oxygen interstitial near the heterointerface of an amorphous Al2O3 film on amorphous SiO2 (in amorphous Al2O3, 2.0 Å away from interface 1, relaxed coordination 1 × Al + 1 × O in charge state +1 and 3 × Al in charge state -2) was studied in hybrid DFT (HSE06) (remark: one site in one model; the glass itself may hold the carrier; includes a wider rearrangement of the stack; not converged with the cell's size; this method missed its lab check; includes rebonding), where its ε_vert(+1→0) − E_VBM(a-Al2O3) equals 3.36 eV, its relaxation energy after the vertical transition from charge +1 to 0 equals 2.67 eV and its configuration-coordinate difference ΔQ between the +1 and 0 charge states equals 16.2 amu^½ Å.